Simulation summary

## AlInCu (Ima2)
r2SCAN+D3(BJ) results
remark: doubtful: it includes the strain energy of another functional's geometry
alloy formation enthalpy from the I4/mcm parent compounds Al2Cu and In2Cu: 79.09 meV per atom